DFT results

gaseous MnOBr, name: bromooxomanganese
functional: ωB97M-V//ωB97X-D3(BJ)
remark: not checked against measurements; spin-contaminated
IE_v: 10.36 eV
adiabatic ionisation potential (AIP) for forming the rearranged cation: 9.49 eV
VEA: 2.53 eV
AEA: 2.68 eV
VDE of the anion: 2.85 eV

single S vacancy in a freestanding 1T-PtS2 monolayer
functional: rev-vdW-DF2
remark: not checked against measurements
E_f^0 referenced to α-sulfur: 1.84 eV
defect formation energy in the neutral charge state, Pt-rich limit: 1.34 eV
defect formation energy in the neutral charge state, S-rich limit: 1.84 eV

non-crystalline In–Ga–Zn oxide with [In]:[Ga]:[Zn] = 5:1:6, O atom (neighbours Zn at 2.07 Å (which has 5 O), In at 2.12 Å (5 O), Zn at 2.13 Å (4 O), In at 2.19 Å (5 O); 2.44 Å from the defect) at an O vacancy holding one H (charge +1; as H on metal; the missing O was bonded to 1 In and 3 Zn; nearest metals Zn at 1.8 Å, In at 2.1 Å, Zn at 2.4 Å, Zn at 2.4 Å and In at 3.6 Å)
functional: r²SCAN
remark: such values missed their lab check; a learned potential made the glass
electric quadrupole coupling constant C_Q of the O-17 nucleus: -2.98 MHz
EFG asymmetry parameter η: 0.44

single Au atom adsorbed on unsupported monolayer h-BN with an O-substituted B vacancy (3 rim sites occupied by O)
functional: rev-vdW-DF2 on r²SCAN+rVV10 geometries
remark: the same calculation in r2SCAN+rVV10 missed its lab check
Eb at the lowest-energy site, relative to the free atom (positive = bound): 0.37 eV
relative energy of the permeation transition state (reference: isolated atom): 2.89 eV
energy at the global minimum site vs. adatom on the pristine sheet: 0.00 eV
transition-state energy for passing through the sheet, relative to an adatom on the pristine sheet: 3.26 eV

antipolar orthorhombic (Pbca) Hf0.5Zr0.5O2 with Be on 9.38% of the cation sites and compensating vacancies on 4.69% of the O sites, stress-free, one quasi-random Zr15Hf14Be3O61 cell
functional: r²SCAN+rVV10
mean Bader charge on Be atoms: 1.76 e
mean Bader charge on Hf atoms: 2.72 e
mean Bader charge on Zr atoms: 2.69 e
mean Bader charge on O atoms: -1.37 e

amorphous In-Ga-Zn oxide (In:Ga:Zn = 2:1:2), Zn atom (bonded to 4 O; to 5 O without the defect; 2.95 Å from the defect) at interstitial H (charge -1; as H on metal; nearest metals Zn at 1.8 Å, In at 1.8 Å, Zn at 3.0 Å, Ga at 3.0 Å and In at 3.0 Å)
functional: LAK on r²SCAN geometries
remark: such values missed their lab check; a learned potential made the glass; usually not the lowest form at this charge; includes a lasting rearrangement of the glass
C_Q (e²qQ/h) of ⁶⁷Zn: 20.0 MHz

alpha-N4Si3, Ti_Si center, on the 6c site with 4 N neighbours at a mean 1.74 Å, with the pure elements as reservoirs
functional: r²SCAN with HSE06 band edges
remark: not checked against measurements
energy of defect formation with the Fermi level at the gap centre: -0.03 eV
ground-state defect charge for EF − EV = Eg/2: 0.00 e

Pt(MeCp)Me3 adsorbed on hydroxylated hexagonal La2O3(0001), with 10.0 OH per nm², coverage 0.83 per nm², intact
functional: r²SCAN+rVV10
remark: one of several forms of this termination; the surface is metastable, as it has a lower form
surface distortion energy: 0.03 eV
deformation energy of the adsorbate: 0.03 eV
interaction energy between the deformed adsorbate and the deformed surface: -0.88 eV
E_ads,nl (nonlocal dispersion part of the adsorption energy): -0.54 eV

coherently strained In0.5Ga0.5P on GaAs(001), mean line of the regular As atoms inside the GaAs in a stack
functional: r²SCAN ΔSCF on HSE06 geometries
remark: one small model of the interface; the alloy is an ordered stand-in
EB(As 3d, solid, from GaAs VBM) − EB(As 3d, AsH3 gas, from E_vac): -8.27 eV

Ir(cod) adsorbed on Si-terminated IrSi(011) (axes b < a < c), cod: 1,5-cyclooctadiene
functional: rev-vdW-DF2
net charge of the adsorbed species by Bader analysis: -0.18 e
adsorption-induced work function change at a coverage of one adsorbate per 1.57 nm²: -0.71 eV
wavenumber of the stiffest harmonic adsorbate mode: 3027 cm⁻¹

hexagonal Ru (P63/mmc), Mo impurity on the (0001) surface, unreconstructed, with the A step (close-packed, with a square microfacet), on the vicinal (01-19) surface with terraces 10.5 Å wide on average, between A and B steps in turn, one Mo per 8.1 Å of step, with Mo in place of a top-layer Ru atom in the terrace's middle
functional: PBEsol
remark: converged only to about 0.04 eV
change in work function (Φ − Φ_clean): -0.01 eV

non-crystalline SiCN hydrogenated to 39 at.% H (cell formula Si36N22C28H54), reaction Si-H + H2S → Si-SH + H2 of one molecule with one Si-H bond, mean over 3 typical bonds
functional: r²SCAN on r²SCAN+rVV10 geometries
remark: barely checked against measurements; the glass is a bond-switching model; probably about 0.2 eV too low, to judge by coupled cluster on molecules
E(TS) − E(free molecule) − E(empty glass): 2.11 eV
activation energy relative to the molecule's lowest-energy state next to the bond: 2.21 eV